First-principles data

Q: What does DFT-PBEsol give for CuMn [Pmma, #51] (2 + 2 superlattice)?
A: The mean distance from Cu to its 11 nearest neighbours is 2.532 Å.